First-principles data

BiAsSeTe₂, freestanding sheet by HSE03 → theoretical minimum direct band gap 1.279 eV
thortveitite-type In2Ge2O7 (C2/m), +1% uniaxial strain along [010] by HSE06@PBE → theoretical minimum direct band gap 3.729 eV; vs experiment: unstrained In2Ge2O7 (C2/m): band gap = 4.43 eV